## calcium vanadium oxide (Ca5VO6) in C2/m
r2SCAN+U results
nearest neighbours (V–O): 2.28 Å
nearest neighbours (Ca–O): 2.34 Å

## calcium manganese nitride (Ca6MnN5) in P63/mcm, (10-12)-oriented surface, Ca-terminated, with N beneath
r²SCAN results
surface energy: 0.9 J/m²

## TaB in Cmcm, B and Ta on each other's sites, charge: 0
r²SCAN results
remark: ends as another defect, in which an exchanged atom lies far from the site that it was given
energy to exchange two nearby atoms: 10.56 eV

## BaSb2O6 in P-31m, (10-10)-oriented surface, terminated by half a plane of BaO2, with Sb beneath
r²SCAN results
filled surface states above valence top: 0.65 eV
tensile surface stress averaged over directions: 0.2 N/m

## 15R-ZnS in R3m, Zn monovacancy, site 3a at 0 0 0, in the growth that favours it most
r2SCAN with HSE06 band edges results
remark: further charges may be stable
formation energy with Fermi level in mid gap: 1.08 eV

## ZrGeO4 in I41/amd, (110)-oriented surface, terminated by 2 O, with ZrGe beneath, from the bulk band edges
r²SCAN results
electron affinity: 3.3 eV

## quartz (SiO2) in P3221, pair made of a Zr-for-Si substitution and F at an interstitial site
HSE results
remark: Zr_Si–F_i can rearrange into a lower defect; F_i can rearrange into a lower defect
binding energy (positive if they attract) (Fermi level at mid-gap): 0.92 eV
binding energy (positive if they attract) (Fermi level at the conduction band's bottom): 0.65 eV
binding energy (positive if they attract) (between neutral defects): 0.81 eV

## Ag2SnTeS2 in Imm2, Te vacancy
r2SCAN+rVV10 with HSE06 band edges results
unpaired electrons (charge 0): 0.00
unpaired electrons (charge -1): 1

## Ca(OH)Cl in P63mc, F on O's site
HSE results
transition level above valence band (+1/-1): 4.15 eV
transition level below conduction band (+1/-1): 2.74 eV

## DyBi2O4I in P4/mmm, Zr-for-Dy substitution
HSE results
remark: 4f levels left out
transition level above valence band (+1/0): 2.17 eV
transition level below conduction band (+1/0): 0.00 eV

## Ba4Sc3O10 in I4/mmm, (101) surface, ending in O over ScO, O and Ba
r²SCAN results
work function: 4.6 eV

## C8H7CdFO6 in P-1
r2SCAN+rVV10 results
nearest neighbours (H–O): 0.97 Å
nearest neighbours (H–C): 1.08 Å
nearest neighbours (C–O): 1.25 Å
nearest neighbours (C–F): 1.34 Å
nearest neighbours (C–C): 1.38 Å
nearest neighbours (Cd–O): 2.24 Å

## BaMgF4 in Cmc21, (010) surface, ending in F over F and Ba
r²SCAN results
filled surface states above valence top: 0.32 eV
tensile surface stress averaged over directions: 0.5 N/m

## Lu2Si2O7 in C2/m, F-for-O substitution, site 2c at 0 0 0.5, in the growth that favours it most
r2SCAN with HSE06 band edges results
formation energy with Fermi level in mid gap: 0.34 eV

## BaC2O4 in P-1, (012)-oriented surface, terminated by 2 O, with O beneath, from the bulk band edges
r²SCAN results
electron affinity: 3.0 eV

## HfZrO4 in Pc, Si on Hf's site next to W on Hf's site, an ordered alloy
HSE results
remark: some electrons of Si_Hf–W_Hf(-6) may be the host's own; Si_Hf–W_Hf(-6) may not be converged; the host may rearrange around Si_Hf–W_Hf(-6); some electrons of Si_Hf(-2) may be the host's own; some electrons of W_Hf(-6) may be the host's own; W_Hf(-6) may not be converged; the host may rearrange around W_Hf(-6)
binding energy (positive if they attract) (Fermi level at the conduction band's bottom): -0.46 eV